Calculated properties

[rev-vdW-DF2] hexagonal BN (boron nitride) in P-6m2, +2% biaxial strain in the (0001) plane, other dimensions held: lowest optical phonon at the zone centre (negative if imaginary) = 53.65 cm⁻¹
[LDA] trigonal HfGe in P-3m1: lowest optical phonon at the zone centre (negative if imaginary) = 90.78 cm⁻¹
[PBEsol] tetragonal Cd2SeTe in P4/mmm: lowest optical phonon at the zone centre (negative if imaginary) = 15.20 cm⁻¹
[SevenNet-0 (machine-learned potential)] trigonal Zn2SSe in P3m1: lowest optical phonon at the zone centre (negative if imaginary) = 67.56 cm⁻¹
[LDA] SnZrSe3Te, ultrathin sheet: lowest optical phonon at the zone centre (negative if imaginary) = 49.39 cm⁻¹
[PBEsol] fluorite-type CoSi2 in Fm-3m, -2% biaxial strain in the (001) plane: lowest optical phonon at the zone centre (negative if imaginary) = 323.3 cm⁻¹
[MACE-MPA-0 (machine-learned potential)] trigonal In2CaSi2O8 in P-3c1: lowest optical phonon at the zone centre (negative if imaginary) = 20.67 cm⁻¹
[PBE] PbI2 (lead iodide), ultrathin sheet: lowest optical phonon at the zone centre (negative if imaginary) = 53.10 cm⁻¹
[r²SCAN+D4] rock salt silver chloride in Fm-3m, -1.5% uniaxial strain along [001]: lowest optical phonon at the zone centre (negative if imaginary) = 114.8 cm⁻¹, mean electronic relative permittivity = 4.585 [experiment: unstrained AgCl (Fm-3m): electronic permittivity = 4.04 (square of refractive index)]
[LDA] In4P2AsSb in P-42m: lowest optical phonon at the zone centre (negative if imaginary) = 48.74 cm⁻¹
[PET-OMat-S (machine-learned potential)] Ag3Cu3Sn2 in Amm2: lowest optical phonon at the zone centre (negative if imaginary) = 48.11 cm⁻¹
[SevenNet-l3i5 (machine-learned potential)] BaCaNb2O6 in P4/mmm: lowest optical phonon at the zone centre (negative if imaginary) = -99.12 cm⁻¹
[PBEsol] tetragonal barium titanate in P4mm: lowest optical phonon at the zone centre (negative if imaginary) = -106.8 cm⁻¹, mean electronic relative permittivity = 6.288, long-wavelength refractive index (mean over directions) = 2.508 [experiment: electronic permittivity = 5.76 (square of refractive index), refractive index = 2.4 (perovskite)]
[PET-MAD-S 1.6+D3(BJ) (machine-learned potential)] ScSbSeTe2 in Cm: lowest optical phonon at the zone centre (negative if imaginary) = 29.89 cm⁻¹
[GFN1-xTB (tight binding)] NiSi2 in Fm-3m, -2% uniaxial strain along [111]: lowest optical phonon at the zone centre (negative if imaginary) = 174.0 cm⁻¹
[PBE+D3(BJ)] zinc-blende InP in F-43m, +0.8% uniaxial strain along [001]: lowest optical phonon at the zone centre (negative if imaginary) = 294.5 cm⁻¹
[Tersoff (force field)] SiGe in I-4m2, +3% uniaxial strain along [110], other dimensions held: lowest optical phonon at the zone centre (negative if imaginary) = 141.7 cm⁻¹
[PBEsol] cubic AlNiCu2 in Fm-3m: lowest optical phonon at the zone centre (negative if imaginary) = 175.9 cm⁻¹
[PET-OMAD-S (machine-learned potential)] hexagonal NbP (niobium phosphide) in P-6m2, on the lattice of MoP: lowest optical phonon at the zone centre (negative if imaginary) = 429.4 cm⁻¹
[SevenNet-l3i5 (machine-learned potential)] monoclinic Ge4S3Se in C2/m: lowest optical phonon at the zone centre (negative if imaginary) = -115.3 cm⁻¹
[PBE+D3(BJ)] trigonal H2CdO2 in P-3m1, -1% uniaxial strain along [0001]: lowest optical phonon at the zone centre (negative if imaginary) = 234.6 cm⁻¹, mean electronic relative permittivity = 3.554, long-wavelength refractive index (mean over directions) = 1.885, birefringence (extraordinary less ordinary index) = -0.210 [experiment: unstrained H2CdO2 (P-3m1): refractive index = 1.802 (at 589 nm, in the basal plane)]
[MACE-MPA-0 (machine-learned potential)] hexagonal MgSnN2 (magnesium tin nitride) in P-6m2: lowest optical phonon at the zone centre (negative if imaginary) = 181.1 cm⁻¹
[PBEsol] t-hafnium oxide, +1.6% biaxial strain in the (001) plane (remark: doubtful): lowest optical phonon at the zone centre (negative if imaginary) = 32.76 cm⁻¹
[PBEsol] 2H-silicon carbide in P63mc, +2.25% shear strain between [0001] and [1-100]: lowest optical phonon at the zone centre (negative if imaginary) = 253.3 cm⁻¹, mean electronic relative permittivity = 7.136, long-wavelength refractive index (mean over directions) = 2.671 [experiment: unstrained SiC (2H, P63mc): electronic permittivity = 6.84 (along c), refractive index = 2.6686 (at 500 nm)]